Calculated properties

1. Al₃Hf₂Ni in P6₃/mmc, #194, Mo atom occupying a Hf lattice site, on 1 of 12 sublattice sites: hybrid DFT (HSE06) electronic density of states near the Fermi level (within about 0.4 eV) 0.562 states/eV per atom
2. rock-salt niobium monocarbide, Bi atom occupying a Nb lattice site, on 1 of 16 sublattice sites: DFT (r2SCAN) lattice parameter a 4.525 Å, doped-site bond distance d_avg, averaged over the 6 nearest neighbours 2.348 Å, volume change per atom 2.901 %
3. CaS₅Sn₂ in Pmmn, #59, free-standing 2D crystal, thickness of 3 layers: rVV10 average electron effective mass 0.27 m_e
4. Ti4Co7Ge6 in Im-3m, neutral Co vacancy (6-fold site), 34-atom cell: DFT (PBEsol) average outward movement of the atoms coordinating the defect site -0.050 Å, displacement d_max of the most displaced host atom 0.050 Å
5. BaMo₃Se₃ (101̄0) surface in P6₃/m, #176, 7.7 Å thick layer: vdW-DF3-opt1 vacuum work function 2.82 eV
6. HfS₂Se₆Sn₃ in P2/m, #10, P atom occupying a S lattice site, on 1 of 4 sublattice sites: r2SCAN+D3(BJ) lattice parameter a 6.614 Å, lattice parameter b 3.791 Å, c lattice constant 12.07 Å, doped-site bond distance d_avg, averaged over the 3 nearest neighbours 2.587 Å, volume change per atom -0.558 %
7. Bi₄F₂OSr₈ in I4/mmm, #139, Sn atom occupying a Bi lattice site (14-fold site), on 1 of 8 sublattice sites: DFT (r2SCAN) (remark: doubtful: the moment doesn't fit the electron count, so bands are partly filled on this k-mesh) M_tot per cell 0.546 Bohr magnetons, maximum spin magnetic moment on a single atom 0.173 Bohr magnetons
8. Co₂SnZr₂ (100) surface in P4/mbm, #127, 14.2 Å thick layer: hybrid DFT (HSE06) electronic density of states near the Fermi level (within about 0.2 eV) 0.470 states/eV per atom
9. Ag₅LaZn₇ in C2, #5, neutral missing Zn atom (next to 4 Ag, 2 La and 6 Zn), pure-element reservoirs, 26-atom supercell: hybrid DFT (HSE06) (remark: doubtful: it includes the strain energy of another functional's geometry) defect formation energy 0.42 eV
10. Ge₄SSe₇Sn₄ in Pm, #6, Te atom occupying a Se lattice site (site 5 of 5), on 1 of 14 sublattice sites: DD-RSH-CAM computed largest energy gap near the Fermi level 0.968 eV, computed gap between the highest occupied and lowest unoccupied levels 0.968 eV
11. AsNbOY (100) surface in P4/nmm, #129, 7.9 Å thick layer: DFT (r2SCAN) avg. NN distance r_NN 2.378 Å, vertical distance between the film's topmost and bottommost nuclei 6.176 Å, minimum atomic pair distance r_min 2.126 Å
12. CaIrMnO₄ in P2/m, #10: SevenNet-0 (machine-learned potential) Hill shear modulus 35.11 GPa, Hill-averaged Young's modulus 92.57 GPa, frequency of the highest optical mode at Γ in the computed cell 474.9 1/cm, isotropic Poisson ratio (VRH) 0.318, longitudinal sound speed in the polycrystalline material 4.655 km/s, polycrystalline shear wave velocity 2.403 km/s
13. Se₄SnTl₂Zn in I4̄2m, #121, Cd atom occupying a Zn lattice site, on 1 of 4 sublattice sites: DFT (r2SCAN) substitution energy 0.07 eV
14. Mg2HfO4 in Fd-3m, N substituting for O, 3.12% N: RS-DDH M_tot per cell 1 Bohr magnetons, maximum spin magnetic moment on a single atom 0.540 Bohr magnetons
15. IrSrZn₂ in P6₃/mmc, #194: DFT (PBEsol) electronic density of states near the Fermi level (within about 0.4 eV) 0.523 states/eV per atom
16. Hf4InSn in P4/mcc: DFT (r2SCAN) formation energy -0.22 eV/atom
17. MgZrN2, (001) film, about 11 Å thick ({11-20} on the underlying hexagonal axes), with Ca for the outermost Mg: DFT (r2SCAN) CBM depth below vacuum 1.40 eV
18. Al₆CuNb₄Ni in P2/m, #10: DFT (r2SCAN) electronic density of states near the Fermi level (within about 0.4 eV) 0.451 states/eV per atom, energy of mixing ΔE_mix (reference states: Nb₂CuAl₃ and Nb₂NiAl₃, both in space group R3̄m) 0.485 meV per atom
19. FeIr₂Rh in Pmm2, #25: DFT (r2SCAN) (remark: not the ground state) electronic density of states near the Fermi level (within about 0.2 eV) 0.955 states/eV per atom, average v_F 3.554 10⁵ m/s, spin polarisation of the electronic states near the Fermi level -2.95 %, maximum spin magnetic moment on a single atom 3.088 Bohr magnetons
20. FFeNaO₄S in P1̄, #2: HISS (remark: doubtful) computed largest energy gap near the Fermi level 5.984 eV
21. FeMn₅, (010)-oriented slab, ca. 11 Å thick: HISS computed energy gap 0.00 eV
22. Ba₅CaMg₄ in P4/mmm, #123: hybrid DFT (HSE06) electronic density of states near the Fermi level (within about 0.2 eV) 0.901 states/eV per atom
23. breyite (CaSiO3) in P-1, Cu substituting for Ca (site 3 of 3), 1 in 6: DSH (remark: doubtful) computed largest energy gap near the Fermi level 8.451 eV
24. Ni₂Sn₃ in R3̄c, #167: DFT (r2SCAN) lowest Γ-point phonon frequency excluding acoustic modes (imaginary reported as negative) 43.32 1/cm
25. Cd₄Se₂Te₃Zn (010) surface in Imm2, #44, 4.4 Å thick layer: sX-LDA computed energy gap 2.22 eV
26. Mo₂NiRu₃ in P6̄m2, #187, W atom occupying a Mo lattice site, 25% W doping: DFT (PBEsol) lattice parameter a 2.725 Å, c lattice constant 12.75 Å, doped-site bond distance d_avg, averaged over the 12 nearest neighbours 2.711 Å, volume change per atom 0.373 %
27. Ga₃MgNi₄ in R3̄m, #166: DFT-LDA (remark: doubtful: it includes the strain energy of another functional's geometry) formation energy -0.37 eV/atom
28. Ag₂Br₂HgI₂ in C2, #5, Zn atom occupying an Ag lattice site (site 1 of 2), on 1 of 10 sublattice sites: DFT (r2SCAN) lattice parameter a 8.809 Å, lattice parameter b 12.28 Å, c lattice constant 6.306 Å, doped-site bond distance d_avg, averaged over the 4 nearest neighbours 2.533 Å, volume change per atom 0.271 %
29. MoO₈TiV₂ in Immm, #71: DFT (r2SCAN) computed energy gap 0.00 eV
30. UPS in P4/nmm, (100) surface, 7.4 Å film: DFT (PBEsol) vacuum work function 3.99 eV
31. Ag₅Al, (101̄0)-oriented slab, t_film ≈ 9 Å, surface ∥ parent {11-20}_hex, Au replacing the outermost Ag: HSE03 computed energy gap 0.00 eV
32. BaCa₃Pd in Pm3̄m, #221, Ni atom occupying a Pd lattice site, on 1 of 8 sublattice sites: DFT (r2SCAN) substitution energy 1.57 eV